Calculated properties

TASK predicts that a Si vacancy with N in place of C beside it near the interface of SiO2 on the polar faces of 4H-SiC (interface 1 (SiO2 on the silicon face, (0001), of 4H-SiC), 3.2 Å into the 4H-SiC) (remark: one site in one model; one charge is only metastable; the defect moves or rebonds away from this site; includes a wider rearrangement of the stack; its rebonding leaves an atom further out short of a bond; a broken-symmetry spin state; the same calculation in HSE06 missed its lab check) has a +1/0 CTL referenced to the 4H-SiC VBM of -0.83 eV.